First-principles data

The reaction [C4H9N]H* + Hf(NMe2)4 → [C4H9N]Hf(NMe2)3* + HNMe2 (Hf(NMe2)4 = tetrakis(dimethylamido)hafnium) at a full inhibitor layer of butylamine (bound by BuNH2 → C4H10N* + ½ H2; 2.5 per nm²) on bare (0001) face of ruthenium (surface cell area 1.57 nm²) was studied in r2SCAN+rVV10 (remark: an unconfirmed saddle), where its partial charge of the reacting H atom at the transition state from Bader analysis equals 0.48 e and its partial charge of the reacting Hf atom at the transition state from Bader analysis equals 2.47 e.
the AbBcA BaCcB → AbBcA CbAaC sliding pathway of bilayer α-In2Se3 with its four-coordinate sides on the outside (out-of-plane pressure of 1 GPa, stacking labeled bottom to top, anions in uppercase) was studied in LDA (remark: not checked against measurements; a layer's own planes slip at some shifts, so it may keep its form only by symmetry; a change to the β form may be easier than sliding), where its activation energy for interlayer sliding equals 37.48 meV per unit cell and its area-normalized sliding barrier equals 2.730 meV Å⁻².
interstitial F at the metastable form of the coincidence interface of IrAl(110) with O-terminated α-quartz SiO2(0001) (one solute atom per 1.27 nm², matched at 10:6 surface cells, rotated by 0°, SiO2 strained by 1.4% and -0.6%) was studied in PBEsol (remark: not checked against measurements; an idealized interface, with no sites tried inside the SiO2; the partner has distorted; the clean interface may be only metastable), where its ΔE_seg for the preferred segregation site, vs an interstitial site in bulk IrAl (<0 = bound) equals -5.60 eV.
the aqueous In–As oxidation reaction between H2O2 and the InCl2(H2O)–AsH2 molecular cluster model of InAs (1 M etchant, +3 explicit H2O, multi-step oxidation) was studied in LC-ωPBE-D3(BJ)/SMD//B3LYP-D4 (remark: this method missed its lab check; no saddle was found, so a constrained structure stands in for it; includes the metal's uptake of water; the metal may hold too few waters), where its free energy of the second transition state (In–As bond breaking) relative to the isolated reactants at 25 °C equals -253.4 kJ/mol.
Within PBEsol, carbon at the aluminum position (CAl) in w-AlN (charge state 0, 1 unpaired spin, C displaced from the lattice site) is found to have an on-site force constant of C along the softest direction of 4.2 eV/Å², an on-site force constant of C along the intermediate principal axis of 32.7 eV/Å² and a maximum principal value of the onsite force-constant tensor Φii of the carbon atom of 33.9 eV/Å².
the gas-phase reaction ZrCl(NMe2)3 → Zr(NMe2)3 + Cl was studied in a collision-limit estimate on PBE0-D3(BJ) (remark: not checked against measurements), where its log10(k∞,max/s⁻¹) at 200 °C equals -40.4, its log10(k∞,max/s⁻¹) at 300 °C equals -30.4 and its log10(k∞,max/s⁻¹) at 400 °C equals -23.3.
Within HSE06, sodium at an interstitial site (Na(i)) in rhombohedral AlLaO3 (remark: this charge state isn't settled) is found to have a d_min(Na–O), q = +1 of 2.03 Å and a d_min(Na–O), q = 0 of 2.03 Å.
As on Sn's site in rutile SnO2 (space group P42/mnm) (in its lowest form at each charge) was studied in r²SCAN (remark: not checked against measurements), where its lowest eigenvalue of the elastic dipole tensor in charge state +1, with the Fermi level at the VBM (positive for lattice expansion) equals -16.7 eV, its middle principal elastic dipole moment at charge +1, Fermi level at VBM (sign convention: positive expands the crystal) equals -15.6 eV and its P_max(q = +1, EF = E_VBM), largest eigenvalue of the elastic dipole tensor (positive = expansion) equals -9.2 eV.